Computed values

crystal, system, theory, remark, TS4 Gibbs energy ΔG referenced to the separate reactants at 25 °C (transfer of hydrogen) [kJ mol⁻¹]
reaction of the F⁻ anion with SiF3–Ge(SiH3)3 (model compound for SiGe) that cleaves the Si–Ge linkage in water, "extra explicit waters: 3, etchant: 1 M, mechanism: associative", ωB97M-V/C-PCM//B3LYP-D4, "this method missed its lab check; in ωB97M-V/SMD it lies below a neighboring minimum, so is no barrier from that side", -19.6